DFT results

elementary step Al(CH3)3I* + * → Al(CH3)3* + I* on Mo(110)
functional: optB88-vdW//rev-vdW-DF2
remark: this method puts whole depositions too far uphill; an adsorbate has partly split; a pose with a barely broken bond is lower
reaction energy E_rxn, non-interacting separate adsorbates: -1.11 eV

SiH2OC(CH3)(CHC(CH3)(O))* → SiHOC(CH3)(CHC(CH3)(O))* + H* on Rh(211)
functional: r2SCAN+rVV10//rev-vdW-DF2
remark: not checked against measurements; a bond is so stretched that an adsorbate may be little more than its pieces; the slab's lower magnetic state isn't used
reaction energy E_rxn, non-interacting separate adsorbates: -0.73 eV

Cl detachment step Al(N(CH3)2)3Cl(ad) → Al(N(CH3)2)3(ad) + Cl(ad) on the Al-terminated theta-CuAl2(001) slab
functional: RPBE//rev-vdW-DF2
remark: this method puts whole depositions too far uphill
reaction energy E_rxn, non-interacting separate adsorbates: -0.09 eV

reaction H2* + F* → HF* + H* on Ru(0001) precovered with 5.9 I per nm², slab cell with a surface area of 1.02 nm²
functional: r2SCAN+rVV10//rev-vdW-DF2
remark: not checked against measurements
reaction energy E_rxn, non-interacting separate adsorbates: 0.26 eV

splitting of CH3N(CH)CH3* into N(CH3)2* and CH* on the Al3Ti(110) surface with aluminum as the outermost layer
functional: RPBE//rev-vdW-DF2
remark: not checked against measurements
reaction energy E_rxn, non-interacting separate adsorbates: -0.81 eV

the reaction CH3C(CH2)CH3* → CH3C(CH)CH3* + H* on W(110)
functional: RPBE//rev-vdW-DF2
remark: not checked against measurements
reaction energy E_rxn, non-interacting separate adsorbates: -0.48 eV

otherwise clean Si(001)-2×1, calculated in a cell of four dimers, reaction H* + H* → H2(g) (recombinative desorption) at neighbouring atoms of two dimers in one row (Si-H and Si-H), in-plane supercell area 1.18 nm²
functional: RPBE//r2SCAN+rVV10
remark: not checked against measurements; a bare dimer is flat rather than buckled in some state; a state with two lone dangling bonds may have a lower, spin-polarized form; its electronic state is in doubt
reaction energy, final state = products on the surface before desorption: 1.91 eV

bare amorphous HfO2 surface, ligand transfer O* + SiF4 → O-SiF3* + F*, which hands F to a top Hf atom (originally bonded to 5 O), 1.19 nm² slab cell
functional: rev-vdW-DF2//r2SCAN+rVV10
remark: not checked against measurements; one patch of a glass that a learned potential made
energy change from the separated reactants to the product: -2.21 eV
reaction energy from the separated reactants to the product, at the best site found: -2.56 eV

the reaction Pt(cyclo[CCHCHCHCH])* → Pt* + cyclo[CCHCHCHCH]* on Si-terminated PtSi(011) (axes b < a < c)
functional: rev-vdW-DF2
remark: this method puts whole depositions too far uphill
reaction energy E_rxn, non-interacting separate adsorbates: 0.57 eV

the reaction Co(acac)* + H* → Co* + Hacac* on Al/Co-terminated CoAl(110), Hacac: acetylacetone (enol), acac: acetylacetonate
functional: rev-vdW-DF2
remark: this method puts whole depositions too far uphill; the program warned about an electronic state
reaction energy E_rxn, non-interacting separate adsorbates: 1.03 eV

SiBCN glass (H atomic fraction 8%, model stoichiometry Si28B24N54C8H10), reaction Si-N + H2O → Si-OH + H-N of one molecule with one Si-N bond, single typical site: bond length 1.72 Å, Si under attack with 3 N and 1 C neighbors, departing N with 1 B and 2 Si neighbors at 108° and 117° to the bond
functional: r2SCAN on r2SCAN+rVV10 geometries
remark: the same calculation in r2SCAN+rVV10 missed its lab check on reaction energies; the glass is a bond-switching model; other bonds change too; this glass's gap and easiest reactions may be those of defects; the attacked bond doesn't fully break
net reaction energy E_rxn (reference: molecule in vacuum and empty glass matrix, negative values favorable): 0.86 eV

dissociation of adsorbed HCN into CN* and H* on Si-terminated NiSi2(111)
functional: optB88-vdW//rev-vdW-DF2
remark: not checked against measurements
reaction energy E_rxn, non-interacting separate adsorbates: -0.12 eV

non-crystalline Al2O3 with 7.2 surface OH groups per square nanometer, reaction [C6H5N]H* + Mo(NMe2)4 → [C6H5N]Mo(NMe2)3* + HNMe2 (Mo(NMe2)4 = tetrakis(dimethylamido)molybdenum) at a full inhibitor layer of aniline (bound by aniline + OH* → C6H6N* + H2O; 4.5 per nm²), less one molecule per cell,, in-plane cell area 1.11 nm²
functional: r2SCAN+rVV10
remark: not checked against measurements; one patch of a glass that a learned potential made; the separated products may be too high; the slab has a lower form
overall energy change of reaction from isolated reactants to isolated products: 1.15 eV

Si0.5Ge0.5(100), with OH on each dimer's Si and H on its Ge, on alternate sides of the row, reaction Ge-H* + BuSH → Ge-SBu* + H2 (BuSH = butanethiol), 1.22 nm² cell
functional: HSE06-D3(BJ)//r2SCAN+rVV10
remark: not checked against measurements; one random arrangement of the alloy
reaction energy before product desorption, relative to the separated reactants: -0.92 eV
overall energy change of reaction from isolated reactants to isolated products: -0.85 eV
reaction energy for desorption of the gaseous product: 0.07 eV

methylated amorphous SiO2 (a model of SiOCH), with 2.8 Si-CH3 and 1.4 OH per nm², reaction O-H* + MoO2Br2 → O-MoOBr2(OH)*, 1.45 nm² cell
functional: rev-vdW-DF2//r2SCAN+rVV10
remark: not checked against measurements; one patch of a glass that a learned potential made; the slab may have a lower form
reaction energy before product desorption, relative to the separated reactants: -0.34 eV

dissociation of adsorbed N2H4 into 2 adsorbed NH2 on Ir(111) with 7.8 preadsorbed NH per nm², slab cell with a surface area of 1.03 nm²
functional: r2SCAN+rVV10//rev-vdW-DF2
remark: not checked against measurements; the layer rearranges into a higher form than its reference, and a lower one may exist
reaction energy E_rxn, non-interacting separate adsorbates: -0.78 eV

step in which adsorbed Al(CH3)3Cl and adsorbed Rh(CO)2 react to give adsorbed Al(CH3)2Cl and adsorbed Rh(CH3)(CO)2 on Al/Rh-terminated RhAl(110)
functional: rev-vdW-DF2
remark: this method puts whole depositions too far uphill; a pose with a barely broken bond is lower
reaction energy E_rxn, non-interacting separate adsorbates: -0.34 eV

amorphous TiO2 with 4.1 OH per nm², reaction O-[C6H11]* + HfCl4 → O-HfCl3* + [C6H11]Cl at a full inhibitor layer of 3-hexyne (bound by hexyne + H* → C6H11*; 2.7 per nm²), less one molecule per cell,, 1.46 nm² cell
functional: r2SCAN+rVV10
remark: not checked against measurements; one patch of a glass that a learned potential made; the separated products may be too high
overall energy change of reaction from isolated reactants to isolated products: -0.21 eV

hydroxylated rutile-SnO2(110) carrying 4.7 terminal OH nm⁻² and 4.7 bridging OH nm⁻², reaction O-H* + Sn(NMe2)4 → O-Sn(NMe2)3* + HNMe2 (first ligand exchange), in-plane supercell area 1.29 nm²
functional: rev-vdW-DF2//r2SCAN+rVV10
remark: not checked against measurements; other bonds change too; sensitive to the slab's thickness
reaction energy after desorption of the gaseous product, relative to the separated reactants: -0.96 eV
product-complex energy relative to the separated reactants (products adsorbed, not yet desorbed): -1.66 eV
energy cost of desorbing the gaseous product from the surface: 0.70 eV

bare TiN(100), reaction H2 → H* + H* (with one H going to the surface's N), 1.16 nm² cell
functional: rev-vdW-DF2//r2SCAN+rVV10
remark: not checked against measurements
reaction energy before product desorption, relative to the separated reactants: 0.72 eV

amorphous Si3N4 with 4.3 NH2 and 4.3 NH per nm², reaction Mo(C6H6)2 → Mo(C6H6)* + C6H6, 1.16 nm² cell
functional: optB88-vdW//r2SCAN+rVV10
remark: not checked against measurements; a structure isn't fully relaxed; its edge-sharing tetrahedra may be unusually reactive; one patch of a glass that a learned potential made; the slab has a lower form
reaction energy before product desorption, relative to the separated reactants: 0.13 eV
overall energy change of reaction from isolated reactants to isolated products: 0.74 eV

a-SiCN:H (21 at.% H, Si46N32C26H28), reaction Si-C + H2O → Si-OH + H-C of one molecule with one Si-C bond, at one 1.92 Å bond picked for a low transition state, with the attacked Si bonded to 1 H, 1 N and 2 C, and the leaving C to 1 H and 3 Si at angles of 97°, 112° and 133° to the bond
functional: r2SCAN+rVV10
remark: this method missed its lab check on reaction energies; the glass is a bond-switching model; this glass's gap and easiest reactions may be those of defects
net reaction energy E_rxn (reference: molecule in vacuum and empty glass matrix, negative values favorable): -1.27 eV

dissociation of adsorbed CH3NCCH2 into adsorbed CH3N and adsorbed CH2C on the Ru/Si-terminated (110) surface of CsCl-type RuSi
functional: RPBE//rev-vdW-DF2
remark: not checked against measurements
reaction energy E_rxn, non-interacting separate adsorbates: -0.38 eV

HCl* + O* → OH* + Cl* step on the Si-terminated (110) facet of Mo5Si3
functional: r2SCAN+rVV10//rev-vdW-DF2
remark: not checked against measurements
reaction energy E_rxn, non-interacting separate adsorbates: -1.30 eV